[r²SCAN] Mg segregated at the Σ9 (221)[11̄0] symmetric tilt grain boundary in fcc Ir, one solute atom per 0.89 nm² (remark: this method missed its lab check): E_seg at the most favorable segregation site, relative to a substitutional site in bulk Ir (negative if bound) = -0.24 eV
[r²SCAN] chlorine at the coincidence-lattice interface of iridium (111) with the nitrogen-terminated (0001) face of WC-type TaN, substituting on the most open Ir site, one solute atom per 1.02 nm², matched at 16:13 surface cells, rotated by 13.9°, TaN strained by 2.7% and 2.7% (remark: not checked against measurements; an idealized interface, with no sites tried inside the TaN; the solute relaxes over 1 Å off that site): segregation energy relative to a substitutional site in bulk Ir (negative = favorable segregation) = -3.92 eV